Computed values

Formula; Symmetry; Case; Functional; Mean distance from the doped site to its 16 nearest neighbours [Å]; Change in volume per atom [%]
YZn2Ga2; No. 139; substitutional lanthanum impurity at the yttrium site (La_{Y}), doped with 20% lanthanum; r2SCAN; 3.280; 1.936